Calculated properties

compound; system; functional; remark; Hf 4f7/2 core ionization energy (relative to the vacuum level of the surface with no adsorbate, calibrated using one experimental peak) [eV]
hydroxylated monoclinic HfO2(-111), with 2.3 terminal OH and 2.3 bridging OH per nm²; "surface Hf atom (bonded to 6 O, and to O of the adsorbate; 1.8 Å below the adsorbate-free surface's top heavy atom; one of 2 alike) beside the adsorbed product of the step OH* + MeSO3H → O3SMe* + H2O, coverage 0.76 per nm²"; r2SCAN ΔSCF on r2SCAN+rVV10 geometries; "its lab check passed, but had no case like this; its calibration, in a metal, may not carry over; the product may have lower forms; less sure for a transition metal in a compound"; 21.47